Simulation summary

formula & symmetry & functional & shear modulus [GPa] & Young's modulus [GPa] \\
\hline
ZnRh$_3$Fe$_2$ & P$\bar{3}$m1 & DFT (r2SCAN) & 104 & 268 \\
Re$_2$BiO$_6$ & C2/c & r2SCAN+rVV10 & 96 & 242 \\
columbite-type zinc metavanadate & - & r2SCAN+rVV10 & 67 & 178 \\
NbTaO$_5$ & P$\bar{1}$ & r2SCAN+rVV10 & 71 & 181 \\
Ta$_2$Ti$_2$Sc$_9$C$_{11}$ & P$\bar{1}$ & DFT (r2SCAN) & 112 & 265 \\
ZnSnB$_2$O$_6$ & R$\bar{3}$ & r2SCAN+rVV10 & 80 & 209 \\
Hg$_3$Ra$_5$Sb & I4/mmm & r2SCAN+D4 & 11 & 28 \\
Al$_4$Hg$_2$GeSiAs$_8$ & Pm & r2SCAN+rVV10 & 38 & 98 \\